DFT results

We ran rev-vdW-DF2 on CH₃CH₂CH₂CH adsorbed on the Ru(0001) surface and found that its shortest bond from adsorbate C to surface Ru is 2.08 Å, its shortest bond from adsorbate H to surface Ru is 1.75 Å, its C-H bond length within the adsorbate is 1.25 Å and its longest C-C bond length within the adsorbate is 1.54 Å.